[PBEsol] Tl3O4 (space group Fd-3m): net magnetic moment μ = 0.00 μB per atom
[r2SCAN+rVV10] Ag2SbSe3 (space group Pnma): net magnetic moment μ = 0.00 μB per atom